Simulation summary

Within MACE-MPA-0 (machine-learned potential), Cd2HfSnO6 (R3) (-3% biaxial strain in the (0001) plane) is found to have a volume of 12.6 Å³/atom. Within PET-MAD-S 1.6 (machine-learned potential), Sr2Hf3S8 (C2/m) (remark: without LO-TO splitting) is found to have a top optical phonon of 358 cm-1.